The V_Si–O complex in orthorhombic titanium disilicide (TiSi₂) (#70) was studied in RPBE on rescaled r²SCAN geometries (remark: not checked against measurements), where its common logarithm of the vacancy content per matrix atom that puts half of the O in O–vacancy complexes at 100 °C equals -26.6, its common logarithm of the vacancy content per matrix atom that puts half of the O in O–vacancy complexes at 400 °C equals -14.9 and its common logarithm of the vacancy content per matrix atom that puts half of the O in O–vacancy complexes at 800 °C equals -9.4.
Within DFT-r2SCAN, the V_Ti–O complex in tetragonal titanium aluminide (TiAl) (#123) (remark: not checked against measurements; run without spin, though r2SCAN would give the crystal moments) is found to have a common logarithm of the vacancy content per matrix atom that puts half of the O in O–vacancy complexes at 100 °C of -7.7, a common logarithm of the vacancy content per matrix atom that puts half of the O in O–vacancy complexes at 400 °C of -4.7 and a common logarithm of the vacancy content per matrix atom that puts half of the O in O–vacancy complexes at 800 °C of -3.3.
The V_Rh–O complex in cubic rhodium aluminide (RhAl) (#221) was studied in r²SCAN+rVV10 on rescaled r²SCAN geometries (remark: not checked against measurements), where its common logarithm of the vacancy content per matrix atom that puts half of the O in O–vacancy complexes at 100 °C equals -34.2, its common logarithm of the vacancy content per matrix atom that puts half of the O in O–vacancy complexes at 400 °C equals -19.2 and its common logarithm of the vacancy content per matrix atom that puts half of the O in O–vacancy complexes at 800 °C equals -12.3.
Within PBEsol on rescaled r²SCAN geometries, O trapped at a vacancy of C in TaC (Fm-3m) (remark: not checked against measurements) is found to have a common logarithm of the vacancy content per matrix atom that puts half of the O in O–vacancy complexes at 100 °C of -66.3, a common logarithm of the vacancy content per matrix atom that puts half of the O in O–vacancy complexes at 400 °C of -36.9 and a common logarithm of the vacancy content per matrix atom that puts half of the O in O–vacancy complexes at 800 °C of -23.3.
O trapped at a vacancy of C in WC (P-6m2) was studied in r²SCAN+rVV10 on rescaled r²SCAN geometries (remark: not checked against measurements), where its common logarithm of the vacancy content per matrix atom that puts half of the O in O–vacancy complexes at 100 °C equals -92.7, its common logarithm of the vacancy content per matrix atom that puts half of the O in O–vacancy complexes at 400 °C equals -51.7 and its common logarithm of the vacancy content per matrix atom that puts half of the O in O–vacancy complexes at 800 °C equals -32.8.
The V_Al–O complex in tetragonal copper dialuminide (CuAl₂) (#140) was studied in DFT-r2SCAN (remark: not checked against measurements), where its common logarithm of the vacancy content per matrix atom that puts half of the O in O–vacancy complexes at 100 °C equals -4.6, its common logarithm of the vacancy content per matrix atom that puts half of the O in O–vacancy complexes at 400 °C equals -2.9 and its common logarithm of the vacancy content per matrix atom that puts half of the O in O–vacancy complexes at 800 °C equals -2.1.
Within r²SCAN+rVV10 on rescaled r²SCAN geometries, the V_Al–O complex in cubic AlIr (#221) (remark: not checked against measurements; the real crystal is probably full of vacancies, unlike this ideal one) is found to have a common logarithm of the vacancy content per matrix atom that puts half of the O in O–vacancy complexes at 100 °C of -9.2, a common logarithm of the vacancy content per matrix atom that puts half of the O in O–vacancy complexes at 400 °C of -5.6 and a common logarithm of the vacancy content per matrix atom that puts half of the O in O–vacancy complexes at 800 °C of -3.9.
O trapped at a vacancy in Au (Fm-3m) was studied in RPBE on rescaled r²SCAN geometries (remark: not checked against measurements), where its common logarithm of the vacancy content per matrix atom that puts half of the O in O–vacancy complexes at 100 °C equals -5.6, its common logarithm of the vacancy content per matrix atom that puts half of the O in O–vacancy complexes at 400 °C equals -3.5 and its common logarithm of the vacancy content per matrix atom that puts half of the O in O–vacancy complexes at 800 °C equals -2.5.
Within RPBE on rescaled r²SCAN geometries, the V_Ta–O complex in hexagonal tantalum nitride (TaN) (#187) (remark: not checked against measurements) is found to have a common logarithm of the vacancy content per matrix atom that puts half of the O in O–vacancy complexes at 100 °C of -16.8, a common logarithm of the vacancy content per matrix atom that puts half of the O in O–vacancy complexes at 400 °C of -9.7 and a common logarithm of the vacancy content per matrix atom that puts half of the O in O–vacancy complexes at 800 °C of -6.5.
The V_Si–O complex in orthorhombic dinickel silicide (Ni₂Si) (#62) was studied in PBEsol on rescaled r²SCAN geometries (remark: not checked against measurements), where its common logarithm of the vacancy content per matrix atom that puts half of the O in O–vacancy complexes at 100 °C equals -10.1, its common logarithm of the vacancy content per matrix atom that puts half of the O in O–vacancy complexes at 400 °C equals -5.8 and its common logarithm of the vacancy content per matrix atom that puts half of the O in O–vacancy complexes at 800 °C equals -3.8.
O trapped at a vacancy of Ni in Ni2Al3 (P-3m1) was studied in DFT-r2SCAN (remark: not checked against measurements), where its common logarithm of the vacancy content per matrix atom that puts half of the O in O–vacancy complexes at 100 °C equals -15.2, its common logarithm of the vacancy content per matrix atom that puts half of the O in O–vacancy complexes at 400 °C equals -8.5 and its common logarithm of the vacancy content per matrix atom that puts half of the O in O–vacancy complexes at 800 °C equals -5.4.